Computed values

HgCdSSe [P3m1], uniaxial [11-20] strain of -1.5%; WC; theoretical band-gap energy 0.0 eV
GaScYN3 [Cm], -3% biaxial strain parallel to (001), zero out-of-plane strain; PBEsol; theoretical band-gap energy 0.5 eV
SnBi [Fm-3m]; LDA (remark: doubtful); DOS within ~0.2 eV of EF 0.544 states/eV per atom; mean magnitude of the group velocity on the Fermi surface 13.36 10⁵ m/s
Al8Te4Se3S [P3m1]; r²SCAN+D3(BJ); heat of formation -0.6 eV/atom
AlBi2ScO6 [R3]; PBE; CBM effective mass 0.55 m_e
Sc4YN5 [Immm]; PBE; heat of formation -1.8 eV/atom
Cu3SSe2 [Cmcm]; MACE-MPA-0 (machine-learned potential); shear modulus (VRH average) 21.78 GPa; VRH-averaged elastic modulus E 58.99 GPa; Hill-averaged Poisson ratio 0.354; speed of sound (longitudinal, polycrystalline) 4.184 km/s; isotropic aggregate VS 1.987 km/s; Debye temperature from elastic constants 249.0 K
graphite (C) [P63/mmc], +2% biaxial strain in the (0001) plane; vdW-DF (remark: doubtful); frequency of the lowest Γ-point optical mode (negative values denote imaginary frequencies) 45.80 cm^-1